First-principles data

With DFT-PBEsol, we obtain for the ordered W0.75Mo0.25Si2(010) surface in No. 71 (11.8-Å-thick slab) a work function φ of 4.51 eV.

Calculations on PdPt4Co5 in No. 123 with DFT-PBEsol yield a lattice parameter a of 2.650 Å and a length of lattice vector c of 18.32 Å.

With SevenNet-0 (machine-learned potential), we obtain for Ag4GeCS6 in No. 8 (remark: doubtful: the cell and its end members may not have kept one structure) an E_mix (ref. Ag2GeS3 and Ag2CS3, both Cmc21) of 43.96 meV per atom.

With r²SCAN+rVV10, we obtain for Rh4CuCoO8 in No. 216 a magnetic moment per atom of 0.29 μ_B/atom.

Calculations on MgBe4SSe4 in Imm2 with HSE06@PBE yield a computed max. energy gap near EF of 3.378 eV and a computed electronic gap between occupied and empty levels of 3.378 eV.

With DFT-PBE, we obtain for NiPtSi2 in No. 26 a density of electronic states g(E) within roughly 0.4 eV on either side of the Fermi level of 0.250 states/eV per atom.

Calculations on CdRb2I4 in No. 139 with MS2 yield a directionally averaged hole effective mass (harmonic mean) of 0.572 m₀.

Calculations on an ultrathin sheet of SnZr2HfSe8 in No. 12 (1 monolayer) with DFT (LDA) (remark: doubtful: the gap is so narrow that the bands may be crossed or inverted) yield a computed minimum direct band gap of 0.650 eV.